Within LAK on r2SCAN geometries, an O atom (bonded to 1 In, 1 Ga and 1 Zn; 3.57 Å from the defect) at an O vacancy holding one H (charge +1; as H on metal; the missing O was bonded to 2 In and 1 Zn; nearest metals Zn at 1.9 Å, In at 2.1 Å, In at 2.3 Å, Ga at 3.2 Å and Ga at 3.3 Å) in a-InGaZnO<sub>4</sub> obtained at a quenching rate of 270 K ps⁻¹ (remark: such values missed their lab check; a learned potential made the glass) is found to have a ¹⁷O quadrupolar coupling constant C_Q of 4.74 MHz.